Crystal; Space group; Case; Theory; Remark; Result
BaCa2Mg; P4/mmm; Cu_{Mg} center, 1 out of 8; DFT-HSE06; -; DOS near E_F (about ±0.4 eV) 0.990 states/eV per atom
Ca2Rh3Zn; R-3m; Ga_{Zn} center, 1 out of 4; HSEsol; -; DOS near E_F (about ±0.4 eV) 0.399 states/eV per atom
Sr2Au4AlSn3; P-4m2; La_{Sr} center, 1 out of 6; DFT-r2SCAN; -; DOS near E_F (about ±0.4 eV) 0.350 states/eV per atom
Ca3CoRhO6; R-3c; -; optPBE-vdW; doubtful: the run may have ended in a false, metastable or unconverged electronic or spin state; "DOS near E_F (about ±0.4 eV) 0.481 states/eV per atom; spin polarisation near the Fermi level -53.16 %"
Ta2Ti3C5; R-3m; V_{C} (q = 0) center (next to 6 Ti), simulation box of 40 atoms; DFT-PBEsol; -; DOS near E_F (about ±0.4 eV) 0.282 states/eV per atom
Ta3NbC4; Fmm2; -; DFT-PBEsol; -; DOS near E_F (about ±0.4 eV) 0.745 states/eV per atom
Ti5Co4Pd; P4/mmm; neutral Co vacancy (site 1 of 2), 40-atom cell; DFT-r2SCAN; doubtful; "DOS near E_F (about ±0.4 eV) 0.776 states/eV per atom; cell spin magnetic moment 12.11 μB"
ZrNbPd12Sb2; I4/mmm; -; HSEsol; -; "DOS near E_F (about ±0.4 eV) 0.344 states/eV per atom; ΔH_mix relative to ZrPd6Sb (P4/mmm) and NbPd6Sb (P4/mmm) -1.581 meV atom⁻¹"